| formula | symmetry | system | method | remark | highest zone-center phonon frequency [cm-1] | measured |
|---|---|---|---|---|---|---|
| Zr2NiBiP | P63/mmc, no. 194 | - | MACE-MPA-0 (machine-learned potential) | without LO-TO splitting | 412 | - |
| MoZn12 | Im-3, no. 204 | - | PET-OMat-S (machine-learned potential) | without LO-TO splitting | 215 | - |
| SnGe4Pb7 | P3m1, no. 156 | - | PET-MAD-S 1.6 (machine-learned potential) | without LO-TO splitting | 212 | - |
| AgCo2SbTe4 | I-42m, no. 121 | - | GGA-PBEsol | without LO-TO splitting | 260 | - |
| IrMo4Al5 | P4/mmm, no. 123 | - | PET-OMat-S (machine-learned potential) | without LO-TO splitting | 358 | - |
| HfNiSi2 | Cmcm, no. 63 | - | GGA-PBEsol | without LO-TO splitting | 514 | - |
| CaIn2GeO6 | R-3, no. 148 | - | GGA-PBEsol | without LO-TO splitting | 598 | - |
| Cs2BaTe2 | Ibam, no. 72 | - | PET-OMAD-S+D3(BJ) (machine-learned potential) | without LO-TO splitting | 141 | - |
| BaMg2Si2O7 | C2/c | +4.5% biaxial strain in the (001) plane, other dimensions held | PET-MAD-S 1.6 (machine-learned potential) | without LO-TO splitting | 1021 | - |
| CSi7 | P-4m2, no. 115 | - | SevenNet-0 (machine-learned potential) | without LO-TO splitting | 585 | - |
| HfPt2 | I4/mmm, no. 139 | - | HSE | without LO-TO splitting | 157 | - |
| V3PdN | Pm-3m, no. 221 | - | BEEF-vdW | without LO-TO splitting | 699 | - |
| Fe5Co2Ni | I4/mmm, no. 139 | - | EAM (force field) | without LO-TO splitting | 321 | - |
| HfNb3N4 | C2/m, no. 12 | - | PET-MAD-S 1.6 (machine-learned potential) | without LO-TO splitting | 531 | - |
| L12 YPt3 | Pm-3m, no. 221 | - | rev-vdW-DF2 | without LO-TO splitting | 200 | - |
| Zr4TiNbN6 | Amm2, no. 38 | - | PET-OMat-S (machine-learned potential) | without LO-TO splitting | 643 | - |
| YTiTaO6 (yttrium titanium tantalate) | P-31c, no. 163 | - | GGA-PBEsol | without LO-TO splitting | 748 | - |
| Hf3Zr3GeSi2 | P-62m | - | PET-OMat-S (machine-learned potential) | without LO-TO splitting | 320 | - |
| CePd2In | Fm-3m, no. 225 | - | SevenNet-0 (machine-learned potential) | without LO-TO splitting | 106 | - |
| hcp magnesium | P63/mmc, no. 194 | - | r²SCAN | without LO-TO splitting | 264 | highest zone-centre phonon = 7.23 THz (hcp, 290 K, Γ3+ mode, from force-constant fit to measured phonon data) |
| Fe3Ir13 | Amm2, no. 38 | - | GGA-PBEsol | without LO-TO splitting | 227 | - |
| BeHg5Te6 | P3m1, no. 156 | - | PET-OMat-S (machine-learned potential) | without LO-TO splitting | 441 | - |
| Mg6O5Se | C2/m, no. 12 | - | GGA-PBEsol | without LO-TO splitting | 579 | - |
| Mn6FeCo5 | Immm, no. 71 | - | MACE-MPA-0 (machine-learned potential) | without LO-TO splitting | 268 | - |
| Ta2Rh3 | I4/mmm, no. 139 | - | PET-OMat-S (machine-learned potential) | without LO-TO splitting | 218 | - |
| Mg4RuAu3 | P4/mmm, no. 123 | - | PET-OMat-S (machine-learned potential) | without LO-TO splitting | 283 | - |
| Ni4AuSn | C2/m | - | SevenNet-0 (machine-learned potential) | without LO-TO splitting | 217 | - |
| 4H-germanium | P63/mmc, no. 194 | sheared by +3% between the [0001] and [11-20] axes | GFN1-xTB (tight binding) | without LO-TO splitting | 232 | unstrained Ge (diamond, Fd-3m): highest zone-centre phonon = 300.7 cm⁻¹ (single crystal, 298 K, Raman scattering) |
| Zn3SeTe2 | I-4m2, no. 119 | - | r²SCAN | without LO-TO splitting | 207 | - |
| NaAlS2 | P-3m1 | - | r²SCAN | without LO-TO splitting | 452 | - |
| Ta3W3Ru2 | Immm | - | GGA-PBEsol | without LO-TO splitting | 223 | - |
| Y2OsPt3Si4 | P-4m2 | - | GGA-PBEsol | without LO-TO splitting | 453 | - |